* La2PdCuGe2 (lanthanum palladium copper germanide) (P-6m2): MVS density of states within about 0.4 eV of the Fermi energy 0.453 states/eV per atom
* SrCa8Mg4 intermetallic (I4/mmm), barium dopant on a calcium site (12-fold site), 6.25% Ba: PBEsol density of states within about 0.4 eV of the Fermi energy 1.052 states/eV per atom
* TaSn3S8 (tantalum tin sulfide) (C2/m): r2SCAN+D3(BJ) density of states within about 0.4 eV of the Fermi energy 0.171 states/eV per atom
* Y5S6 (yttrium sulfide) (C2/m), neutral hydrogen at an interstitial site, 33-atom cell: HSE06 density of states within about 0.4 eV of the Fermi energy 0.276 states/eV per atom
* CuHf2Bi3 intermetallic (P-4m2), germanium dopant on a bismuth site (8-fold site), 1 in 12: r2SCAN density of states within about 0.4 eV of the Fermi energy 0.548 states/eV per atom
* MgZr6N (P-1), neutral Zr vacancy (14-fold site), 24-atom cell: HSE06 density of states within about 0.4 eV of the Fermi energy 0.697 states/eV per atom
* Zr5BN4 (I4/m), neutral zirconium vacancy defect (next to 1 B and 5 N), 30-atom cell: PBEsol density of states within about 0.4 eV of the Fermi energy 0.235 states/eV per atom
* Co2PtNi3Al6 (P2/m): HSE06 density of states within about 0.4 eV of the Fermi energy 0.226 states/eV per atom, spin polarization P close to the Fermi level 3.13 %, largest atomic spin magnetic moment 1.387 μB
* Sc2NbB6 (scandium niobium boride) (P6/mmm), carbon dopant on a boron site, 5.56% C: r2SCAN-L density of states within about 0.4 eV of the Fermi energy 0.151 states/eV per atom
* Cu3Zn (C2/m), neutral Zn vacancy, 32-atom cell: r2SCAN density of states within about 0.4 eV of the Fermi energy 0.267 states/eV per atom
* Sc2CoPt3Si4 (scandium cobalt platinum silicide) (P-4m2), gallium dopant on a silicon site (site 3 of 3), 1 in 16: PBEsol density of states within about 0.4 eV of the Fermi energy 0.501 states/eV per atom
* Ti3Mo2Ni intermetallic (P4/mmm), zirconium dopant on a titanium site (14-fold site), 16.7% Zr: HISS density of states within about 0.4 eV of the Fermi energy 0.796 states/eV per atom